Simulation summary

* La4Si2Sb in I-42d, tetragonal, Ga_{Si}, 1 in every 8 substituted: DFT (r2SCAN) density of states N(E) averaged over approximately EF ± 0.4 eV 0.684 states/eV per atom
* Al3ZnSc2 in Pmm2, orthorhombic, neutral Vac_{Sc} (next to 10 Al, 2 Sc and 2 Zn), 36-atom simulation cell: BLYP density of states N(E) averaged over approximately EF ± 0.4 eV 0.558 states/eV per atom
* AlGa2N2As in Imm2, orthorhombic, In_{Al}, 1 in every 5 substituted: DFT (LDA) density of states N(E) averaged over approximately EF ± 0.4 eV 0.102 states/eV per atom
* Zr4C3Si in P63/mmc, hexagonal, neutral H_{i}, 64-atom simulation cell: DFT (r2SCAN) (remark: doubtful) density of states N(E) averaged over approximately EF ± 0.4 eV 0.203 states/eV per atom
* AgPt7 in Fm-3m, cubic, neutral Vac_{Pt} (next to 2 Ag and 10 Pt), 32-atom simulation cell: DFT (r2SCAN) density of states N(E) averaged over approximately EF ± 0.4 eV 1.129 states/eV per atom
* europium hafnate pyrochlore, neutral Vac_{O} (next to 2 Hf), 44-atom simulation cell: DFT (PBEsol) density of states N(E) averaged over approximately EF ± 0.4 eV 1.025 states/eV per atom, spin polarization ratio near the Fermi energy 100 %, total magnetic moment per cell 50 Bohr magnetons, maximum atom-resolved spin moment 6.204 Bohr magnetons
* CuLaMg in P-62m, hexagonal, neutral Vac_{Cu} (9-fold site), 27-atom simulation cell: DFT (PBEsol) density of states N(E) averaged over approximately EF ± 0.4 eV 0.916 states/eV per atom
* Sc6P3As2Sb in P-1, triclinic: r²SCAN+SOC density of states N(E) averaged over approximately EF ± 0.4 eV 0.141 states/eV per atom
* Ag2Au10La in P-1, triclinic: vdW-DF2 density of states N(E) averaged over approximately EF ± 0.4 eV 0.301 states/eV per atom
* VZr2S4Te2 in Cm, monoclinic, neutral Li_{i}, 27-atom simulation cell: HSE06+D3(BJ) density of states N(E) averaged over approximately EF ± 0.4 eV 0.174 states/eV per atom, spin polarization ratio near the Fermi energy 26.00 %, total magnetic moment per cell 5.826 Bohr magnetons, maximum atom-resolved spin moment 1.804 Bohr magnetons
* PtRh3La2P4 in C222, orthorhombic, Ru_{Rh} (4-fold site), 1 in every 9 substituted: hybrid DFT (HSE06) density of states N(E) averaged over approximately EF ± 0.4 eV 0.314 states/eV per atom
* AuCu3 in P63/mmc, neutral Cu vacancy, 24-atom cell: DFT (LDA) density of states N(E) averaged over approximately EF ± 0.4 eV 0.305 states/eV per atom
* Sc3SiC in Pm-3m, cubic, Sn_{Si}, 1 in every 8 substituted: DFT (PBEsol) density of states N(E) averaged over approximately EF ± 0.4 eV 0.424 states/eV per atom
* filled skutterudite Ru4LaAs12: hybrid DFT (HSE06) density of states N(E) averaged over approximately EF ± 0.4 eV 0.270 states/eV per atom
* Zr5YN6 in C2/m, monoclinic: DFT (r2SCAN) density of states N(E) averaged over approximately EF ± 0.4 eV 0.286 states/eV per atom
* hexagonal zirconium monophosphide in P63/mmc, hexagonal, Hf_{Zr}, 1 in every 16 substituted: DFT (LDA) density of states N(E) averaged over approximately EF ± 0.4 eV 0.309 states/eV per atom
* Pd2Ag5 in C2/m, neutral Ag vacancy (site 3 of 3), 28-atom cell: optB88-vdW density of states N(E) averaged over approximately EF ± 0.4 eV 0.284 states/eV per atom
* Ta2TiSi6 in C222, orthorhombic: DFT (LDA) density of states N(E) averaged over approximately EF ± 0.4 eV 0.272 states/eV per atom
* V2Nb3TaC3 in P3m1, trigonal, neutral Va_{Nb} (site 2 of 3), 36-atom simulation cell: r²SCAN+rVV10+SOC density of states N(E) averaged over approximately EF ± 0.4 eV 0.482 states/eV per atom
* InAg2Se2S in Cc, monoclinic, Cd_{In}, 1 in every 6 substituted: HISS density of states N(E) averaged over approximately EF ± 0.4 eV 0.477 states/eV per atom
* WTaS4 in P-6m2, hexagonal: optB88-vdW density of states N(E) averaged over approximately EF ± 0.4 eV 0.359 states/eV per atom
* Ir7Fe in I4/mmm, tetragonal: HSEsol density of states N(E) averaged over approximately EF ± 0.4 eV 0.582 states/eV per atom, maximum atom-resolved spin moment 3.717 Bohr magnetons
* V2TiHf2Se10 in P-3m1, trigonal: r²SCAN+D3(BJ) density of states N(E) averaged over approximately EF ± 0.4 eV 0.383 states/eV per atom, spin polarization ratio near the Fermi energy 60.83 %, maximum atom-resolved spin moment 1.513 Bohr magnetons
* ZrHfCN in I-4m2, tetragonal, neutral Vac_{Hf} (next to 4 C and 2 N), 32-atom simulation cell: HSEsol density of states N(E) averaged over approximately EF ± 0.4 eV 0.181 states/eV per atom